Computed values

[DFT (r2SCAN)] PtAu (space group R-3m), (10-10) surface, 4.9 Å film: density of states within about 0.2 eV of the Fermi energy = 0.921 states/eV per atom
[DFT (r2SCAN)] (110) L10 PdAu surface (space group No. 123), 10.0 Å film (remark: doubtful): density of states within about 0.2 eV of the Fermi energy = 0.747 states/eV per atom
[rVV10] PtNiSi2 (space group Pmn21), (100) surface, 5.2 Å film: density of states within about 0.2 eV of the Fermi energy = 0.448 states/eV per atom
[DFT-PBEsol] GaAlS3 (space group No. 161): unit-cell parameter a = 6.074 Å, unit-cell parameter c = 16.43 Å, crystal density = 3.661 g cm⁻³, average distance from each atom to its closest neighbor = 2.373 Å, mean Ga–neighbor distance (6 nearest neighbors) = 2.456 Å